{"formula": "amorphous InGaZnO4 (cooled at 3 K/ps)", "case": "O atom (bonded to 1 In and 2 Ga; 3.93 Å from the defect) at interstitial H (charge +1; as a hydroxyl; nearest metals Ga at 2.3 Å, In at 2.5 Å, In at 2.8 Å, In at 3.1 Å and Zn at 3.2 Å)", "xc": "r2SCAN meta-GGA", "remark": "such values missed their lab check; a learned potential made the glass", "¹⁷O C_Q [MHz]": 2.42, "asymmetry parameter η of the electric field gradient tensor": 0.13}
{"formula": "amorphous indium gallium zinc oxide with an atomic ratio of In:Ga:Zn = 3:2:1", "case": "In atom (bonded to 5 O at 2.10 to 2.19 Å), quenched sample no. 2, free of defects", "xc": "r2SCAN with semicore states", "remark": "such values missed their lab check, which had only other elements; a learned potential made the glass", "nuclear quadrupole interaction constant C_Q(¹¹⁵In) [MHz]": -205}
{"formula": "H2 on Zn-precovered Ir(111) (15.5 Zn/nm²)", "case": "1.03 nm² surface supercell", "xc": "rev-vdW-DF2", "net Bader charge of the adsorbate [e]": -0.01, "work function change upon adsorption, ΔΦ [eV]": -0.01, "highest adsorbate normal-mode frequency (harmonic approximation) [cm^-1]": 4283}
{"formula": "amorphous indium gallium zinc oxide with an atomic ratio of In:Ga:Zn = 2:1:3", "case": "Zn atom (bonded to 4 O; 2.99 Å from the defect) at an O vacancy holding two H (charge +2; as one H on metal and a hydroxyl; the missing O was bonded to 1 In and 3 Zn; nearest metals Zn at 1.7 Å, Zn at 2.2 Å, Zn at 2.2 Å, In at 2.5 Å and Zn at 3.0 Å)", "xc": "LAK on r2SCAN geometries", "remark": "such values missed their lab check; a learned potential made the glass; the sign means little, as η is near 1", "QCC C_Q for Zn-67 [MHz]": -18.1}
{"formula": "reaction Ru(dmpd)2* + O* → Ru(CH3C(CH)CHC(CH2)CH3)(dmpd)* + OH* on Ru(0001)", "case": "dmpd: 2,4-dimethylpentadienyl", "xc": "rev-vdW-DF2", "remark": "this method puts whole depositions too far uphill", "energy of reaction with all species adsorbed separately [eV]": -2.64}
{"formula": "CuAu-type BiLi", "xc": "r2SCAN meta-GGA", "remark": "not checked against measurements", "ħ²ω_p² (Drude, E ∥ a) [eV²]": 97.4, "square of the intraband plasma energy along the c axis [eV²]": 31.3}
{"formula": "CuAu-type BiNa", "case": "r2SCAN-optimized geometry", "xc": "HSE06 hybrid DFT", "remark": "without dispersion, so weakly bound layers or chains may lie too far apart; the lattice has imaginary phonons at 295 K in one or more functionals", "ballistic conductance per unit area across the (001) plane [×10¹⁵ S/m²]": 0.226, "ballistic conductance per unit area across the (100) plane [×10¹⁵ S/m²]": 0.643, "ballistic conductance per unit area across the (110) plane [×10¹⁵ S/m²]": 0.734, "ballistic conductance per unit area across the (101) plane [×10¹⁵ S/m²]": 0.549, "ballistic conductance per unit area across the (111) plane [×10¹⁵ S/m²]": 0.682}
{"formula": "sinoite (Si2N2O)", "case": "C_N, lowest-energy configuration for each charge state", "xc": "HSE06 hybrid DFT", "remark": "not checked against measurements", "relaxation volume of the defect with charge 0 [Å3]": 5.4}
{"formula": "gas-phase dissociation BCl(OiPr) → BCl + OiPr", "xc": "CCSD(T)//ωB97X-D3(BJ)", "remark": "not checked against measurements", "energy required to break the bond at T = 0 K [eV]": 4.13}
{"formula": "dissociation step c-CH(SiI2)CHCHCHCH(ad) → c-C5H5(ad) + SiI2(ad) on the Si-terminated (011) facet of IrSi (axis convention b < a < c)", "xc": "harmonic transition-state theory on rev-vdW-DF2", "remark": "this method missed its lab check on barriers", "log10(k_f/s⁻¹) at 200 °C": 6.6, "log10(k_f/s⁻¹) at 300 °C": 7.8, "log10(k_f/s⁻¹) at 400 °C": 8.6, "log₁₀(k_−1/s⁻¹), reverse step, per site with θ = 1 for each reacting adsorbate, T = 300 °C": 10.1}
{"formula": "fluorine incorporated in place of oxygen in an amorphous Ga-Zn-O network (Ga-to-Zn ratio of 5 to 1)", "case": "charge -1, as a fluoride ion, with two electrons trapped near it, with F bonded to Ga at 1.98 Å, Zn at 2.04 Å, Ga at 2.14 Å", "xc": "r2SCAN meta-GGA", "remark": "a learned potential made the glass", "highest harmonic frequency from a partial Hessian of the defect atoms only [cm^-1]": 390, "Bader partial charge on that fluorine [e]": -0.80}
{"formula": "amorphous HfO2 with 6.7 OH per nm²", "case": "reaction O-H* + HfCp2Me2 → O-Hf(C5H5)Me2* + CpH (HfCp2Me2 = bis(cyclopentadienyl)dimethylhafnium) at a full inhibitor layer of acetylacetone (enol) (bound by Hacac + OH* → C5H7O2* + H2O; 3.3 per nm²), 1.19 nm² cell", "xc": "ωB97M-V//r2SCAN+rVV10", "remark": "not checked against measurements; from a constrained structure, not a true saddle; one patch of a glass that a learned potential made", "ΔE‡ relative to the separated reactants [eV]": 3.54, "reaction barrier from the adsorbed state [eV]": 4.30, "change in transition-state energy due to the inhibitor (inhibited − uninhibited, most favorable site on each) [eV]": 3.50}
{"formula": "B in place of Ga paired with Sc in place of Ga at the 180° domain wall on (10-10) in wurtzite GaN", "case": "the zigzag inversion boundary IDB*, charge 0, defect at (0.333, 0.667, 0) and (-0.333, 0.333, -0.5) of the non-polar parent's cell, one defect per 99 Å² of wall", "xc": "r2SCAN+rVV10", "shortest B bond length at the most stable site at the domain wall [angstrom]": 1.60, "Bader atomic charge of B in the minimum-energy configuration at the domain wall [e]": 2.21, "shortest Sc bond length at the most stable site at the domain wall [angstrom]": 2.04, "Bader atomic charge of Sc in the minimum-energy configuration at the domain wall [e]": 1.90, "shortest boron bond in the energetically preferred domain [angstrom]": 1.61, "net Bader charge of B in the lower-energy domain [e]": 2.20}
{"formula": "Σ51 (117)[1-10] symmetric tilt grain boundary in CsCl-type RhAl", "xc": "r2SCAN + Landauer transport", "remark": "this method missed its lab check on pure metals' clean boundaries; may not be converged", "area-specific resistance [fΩ m²]": 2.17, "mean reflection coefficient for electrons [%]": 50.0, "Landauer G/A [×10¹⁵ S/m²]": 0.2307}
{"formula": "interstitial B in a stack of amorphous SiO2 between Ru(0001) electrodes with 1.1 more O per nm²", "case": "interface #1, 1.4 Å from the electrode's outermost atomic layer, 10.5×10¹³/cm²", "xc": "LAK", "remark": "one site in one model", "number of electrons the electrode gains from the defect, from Bader analysis": 0.52, "boron Bader charge [e]": 0.79}
{"formula": "isolated neutral Al–Y diatomic system", "case": "lowest-energy state found, zero impact parameter, as a function of c.m. collision energy", "xc": "scalar-relativistic r2SCAN", "remark": "not checked against measurements", "apsis of the collision at 1000 eV [angstrom]": 0.507, "apsis of the collision at 3000 eV [angstrom]": 0.3319}
{"formula": "reaction of surface-bound Si2H6 with one chlorine adatom to yield SiH3SiH2 and HCl, both adsorbed, on the Si-terminated (210) face of TiSi (b axis shortest, a axis longest)", "xc": "RPBE//rev-vdW-DF2", "remark": "not checked against measurements; an adsorbate has partly split", "energy of reaction with all species adsorbed separately [eV]": 0.90}
{"formula": "added nitrogen atom in amorphous TiSi", "case": "average over simulation cells", "xc": "r2SCAN on a learned potential's geometries", "remark": "a learned potential made the glass; too high, as those sites weren't relaxed in DFT", "median energy of its other sites above the most stable [eV]": 1.92}
{"formula": "the gas-phase dissociative ionization e⁻ + GeOCl → GeO + Cl⁺ + 2 e⁻", "xc": "CCSD(T)//ωB97X-D3(BJ)", "remark": "not checked against measurements", "thermochemical threshold at 0 K [eV]": 14.15}
{"formula": "TiN(100) (clean surface)", "case": "Si atom (bonded to 3 C and Cl) of intact adsorbed SiMe3Cl, coverage = 0.86/nm2", "xc": "RPBE ΔSCF on r2SCAN+rVV10 geometries", "remark": "its lab check passed, but had no case like this; at best metastable, as a reacted form is lower; the hole is probably overscreened in this small cell", "Si 2p3/2 binding energy (referenced to the Fermi level, calibrated to one measured line) [eV]": 102.49}
{"formula": "substitutional S on Si sites at the (101) twin boundary of C54-TiSi2", "case": "on the Si site 2.1 Å from the boundary plane, 1 solute atom per 0.80 nm², a < b < c setting", "xc": "r2SCAN meta-GGA", "remark": "not checked against measurements", "solute binding energy relative to a substitutional site in bulk TiSi2, negative if bound [eV]": 0.29}
{"formula": "non-crystalline MgSiO3", "case": "reaction Si-O + HF → Si-F + H-O of one molecule with one Si-O bond, at one 1.7 Å bond picked as typical, with the attacked Si bonded to 4 O, and the leaving O to 2 Si and 1 Mg at angles of 110° and 111° to the bond, in the product", "xc": "r2SCAN+rVV10", "remark": "a learned potential made the glass; other bonds change too; the search may have missed a lower form", "Si–O distance (attacked atom to leaving atom) [angstrom]": 3.46, "Si···F separation of the attacked centre and the guest molecule's F [angstrom]": 1.78, "distance between the F of the molecule and the transferred H [angstrom]": 3.11, "distance d(O–H) between the leaving and transferred atoms [angstrom]": 0.98}
{"formula": "amorphous indium gallium zinc oxide with an atomic ratio of In:Ga:Zn = 2:1:1", "case": "Ga atom (with a share of the trapped electrons; neighbours O at 1.82, 1.90 and 1.95 Å; nearest metal In at 2.71 Å; 1.67 Å from the defect) at an O vacancy (charge 0; the missing O was bonded to 1 In and 2 Ga; nearest metals In at 1.5 Å, Ga at 1.7 Å, Ga at 2.8 Å, Zn at 3.2 Å and Zn at 3.3 Å)", "xc": "r2SCAN meta-GGA", "remark": "a learned potential made the glass", "additional s electron count in the atom's sphere compared with its defect-free value": 0.07}
{"formula": "Ni2YGe2", "sg": "I4/mmm, tetragonal", "case": "r2SCAN-optimized geometry", "xc": "r2SCAN with spin–orbit coupling + Boltzmann transport with a constant mean free path", "remark": "the same calculation in r2SCAN missed its lab check", "low-field ordinary Hall constant at 295 K for a field applied along the a direction (positive if hole-like) [×10⁻¹⁰ m³/C]": 0.897, "295 K low-field ordinary Hall coefficient (B along c, electrons negative, holes positive) [×10⁻¹⁰ m³/C]": -1.05, "ordinary Hall coefficient R_0 in the weak-field limit at 295 K, averaged over directions (negative for electron-like carriers) [×10⁻¹⁰ m³/C]": 0.248}